Calculated properties

## In5N2P3 [No. 8], (010) facet, slab thickness = 3.9 Å
r2SCAN+D4 results
conduction band minimum below the vacuum level: 3.7 eV

## Ga5Ba3 [No. 194], La_Ba (18-fold site), 1 of 12 replaced
HSE06 results
substitution energy E_sub: 0.5 eV

## strontium dialuminate [No. 15]
PBE0 results
calculated largest gap near EF: 6.290 eV
calculated E_LUMO − E_HOMO: 6.290 eV
observed: SrAl4O7 (C2/c): optical gap 5.11 eV (powder, doped with 15% Dy3+, combustion synthesis, UV absorption)

## K2PdTe2 [Immm], (100) surface, 10.0 Å film
HSE06 results
workfunction: 3.5 eV

## ZnCuCd5STe6 [No. 1], pair in the middle configuration
r2SCAN results
remark: doubtful
pair association energy (negative favors association): -0.128 eV

## NiTa2TiSi4 [No. 25], Hf_Ti, 1 of 4 replaced
PBEsol results
length of lattice vector a: 3.455 angstrom
unit-cell parameter b: 7.320 angstrom
length of lattice vector c: 4.562 angstrom
mean distance between the dopant and its 10 nearest neighbours: 2.793 angstrom
per-atom volume change ΔV/V0: 1.140 %

## In5TiZr4 [No. 123]
SOGGA results
electronic density of states near the Fermi level (within about 0.4 eV): 0.736 states/eV per atom

## nickel germanide [No. 191], (10-10) facet, slab thickness = 5.7 Å
LDA results
remark: doubtful: the k-mesh, or the interpolation on it, may be too coarse
electronic density of states near the Fermi level (within about 0.2 eV): 0.635 states/eV per atom

## Ba5SeS3Te [No. 44]
r2SCAN results
calculated E_gap: 2.2 eV

## InTi3N [No. 166], Cd_Ti, 1 of 21 replaced
MACE-MPA-0+D3(BJ) (machine-learned potential) results
substitution energy E_sub: 2.5 eV

## thortveitite (scandium disilicate) [No. 12], Li_Sc, 1 of 8 replaced
r2SCAN+rVV10 results
cell spin magnetic moment: 2 Bohr magnetons
maximum local spin moment: 0.535 Bohr magnetons

## InSb2S4F, As_Sb (5-fold site) in a sheet, 1 of 8 replaced
HISS results
remark: doubtful
conduction band minimum below the vacuum level: 3.8 eV

## Zr2Br3ClI4 [P1]
HSE06+D3 results
theoretical density: 4.130 g/cm^3
mean nearest-neighbour distance: 2.604 angstrom
length of lattice vector a: 7.076 angstrom
unit-cell parameter b: 7.875 angstrom
length of lattice vector c: 7.890 angstrom
average Br nearest-neighbor distance: 2.475 angstrom

## MoTaC2 [No. 3]
r2SCAN results
bulk modulus B: 331 GPa

## Mg2ZrTiO6 [P21/c]
LDA results
remark: doubtful: it includes the strain energy of another functional's geometry
mixing energy relative to MgTiO3 and MgZrO3 in the Pnma structure: 13.96 meV per atom

## Au4Y2Mg3 [No. 164]
LDA results
remark: doubtful: it includes the strain energy of another functional's geometry
formation energy from the elements: -0.7 eV atom⁻¹